Crystal	Symmetry	Method	Lowest zone-centre optic mode frequency (negative when imaginary) [cm⁻¹]
TiPtCu<sub>2</sub>	Cmcm, no. 63	EAM (force field)	55.75